| Formula | Case | Method | Remark | Electron capture barrier from Marcus theory (initial charge state 0) [eV] |
|---|---|---|---|---|
| silicon (Si) | Ag at a substitutional site (Ag$_\text{Si}$), M$_{tot}$ = 1 μ_B at q = 0, M$_{tot}$ = 2 μ_B at q = -1 | DD-r2SCAN | the spin is unsure; such barriers missed their lab check, and real ones can be far lower | 0.38 |